Calculated properties

When a two-atom system of uncharged F and In in free space (lowest electronic state found, head-on collision, by centre-of-mass energy) is calculated with scalar-relativistic MP2 (remark: not checked against measurements), the distance of closest approach (at 1000 eV) is 0.4802 Å and the distance of closest approach (at 3000 eV) is 0.3127 Å.
When a two-atom system of uncharged Y and Hg in free space (lowest electronic state found, head-on collision, by centre-of-mass energy) is calculated with scalar-relativistic r2SCAN (remark: not checked against measurements), the distance of closest approach (at 1 eV) is 2.373 Å, the distance of closest approach (at 3 eV) is 2.137 Å, the distance of closest approach (at 10 eV) is 1.831 Å, the distance of closest approach (at 30 eV) is 1.535 Å, the distance of closest approach (at 100 eV) is 1.227 Å and the distance of closest approach (at 300 eV) is 0.974 Å.
When a two-atom system of uncharged N and In in free space (lowest electronic state found, head-on collision, by centre-of-mass energy) is calculated with scalar-relativistic LDA (remark: not checked against measurements), the distance of closest approach (at 1 eV) is 1.514 Å, the distance of closest approach (at 3 eV) is 1.439 Å, the distance of closest approach (at 10 eV) is 1.292 Å, the distance of closest approach (at 30 eV) is 1.100 Å, the distance of closest approach (at 100 eV) is 0.857 Å and the distance of closest approach (at 300 eV) is 0.647 Å.
When an isolated pair of neutral Ni and Zn atoms (lowest electronic state found, head-on collision, by centre-of-mass energy) is calculated with scalar-relativistic PBE0 (remark: not checked against measurements), the distance of closest approach (at 1 eV) is 1.840 Å, the distance of closest approach (at 3 eV) is 1.691 Å, the distance of closest approach (at 10 eV) is 1.461 Å, the distance of closest approach (at 30 eV) is 1.232 Å, the distance of closest approach (at 100 eV) is 0.981 Å and the distance of closest approach (at 300 eV) is 0.762 Å.